First-principles data

Within r²SCAN+rVV10, a freestanding (010)-oriented Hf0.5Zr0.5O2 thin film 6 cation layers thick, cut from the ferroelectric orthorhombic Pca2_1 phase (polar axis c, Hf and Zr in alternate planes, with 1 × (O replaced by NH) on each face per 27 Å² cell) (remark: not checked against measurements; sensitive to the arrangement of H) is found to have a mean d(cation–NH) for NH bonded to 2 cations on the face with higher E_vac of 2.14 Å, an atoms-in-molecules (AIM) charge averaged over NH species bonded to 2 cations on the face with the higher-lying vacuum level of -1.17 e, an average M–O_2c bond length at the higher-vacuum-level surface of 2.03 Å, a mean QTAIM charge of O coordinated by 2 cations at the surface with the higher vacuum level of -1.28 e, an average M–O_3c bond length at the higher-vacuum-level surface of 2.11 Å and a mean QTAIM charge of O coordinated by 3 cations at the surface with the higher vacuum level of -1.34 e.
Within r²SCAN+rVV10, a freestanding (100)-oriented ZrO2 thin film 6 cation layers thick, cut from the ferroelectric orthorhombic Pca2_1 phase (polar axis c, with 1 × (O replaced by NH) on each face per 26 Å² cell) (remark: not checked against measurements) is found to have an average bond length of surface NH bridging 2 metal atoms of 2.12 Å, a mean Bader charge of surface μ_2-NH of -1.17 e, an average bond length of 2-fold coordinated surface O of 2.01 Å, a Bader partial charge averaged over surface oxygen atoms bridging 2 cations of -1.28 e, an average bond length of 3-fold coordinated surface O of 2.09 Å and a Bader partial charge averaged over surface oxygen atoms bridging 3 cations of -1.32 e.
Within r²SCAN+rVV10, a free-standing (100) film of 6 cation layers cut from antipolar orthorhombic (Pbca) HfO2 (indexed on a 10.0 × 5.2 × 5.0 Å cell, with 1 × (O replaced by NH) on each face per 26 Å² cell) (remark: not checked against measurements) is found to have an average bond length of surface NH bridging 2 metal atoms of 2.13 Å, a mean Bader charge of surface μ_2-NH of -1.17 e, an average bond length of 2-fold coordinated surface O of 2.03 Å, a Bader partial charge averaged over surface oxygen atoms bridging 2 cations of -1.29 e, an average bond length of 3-fold coordinated surface O of 2.09 Å and a Bader partial charge averaged over surface oxygen atoms bridging 3 cations of -1.32 e.
Within r²SCAN+rVV10, a free-standing (100)-cut membrane of rutile-structured SnO2 (P42/mnm) comprising 6 cationic layers (2×1 cell, with 2 × (O replaced by NH) on each face per 30 Å² cell) (remark: not checked against measurements; sensitive to the arrangement of H) is found to have a mean d(cation–NH) for NH bonded to 2 cations on the face with higher E_vac of 2.04 Å, an atoms-in-molecules (AIM) charge averaged over NH species bonded to 2 cations on the face with the higher-lying vacuum level of -0.99 e, a mean d(cation–NH) for NH bonded to 3 cations on the face with higher E_vac of 2.15 Å, an atoms-in-molecules (AIM) charge averaged over NH species bonded to 3 cations on the face with the higher-lying vacuum level of -0.99 e, an average M–O_2c bond length at the higher-vacuum-level surface of 2.04 Å and a mean QTAIM charge of O coordinated by 2 cations at the surface with the higher vacuum level of -1.25 e.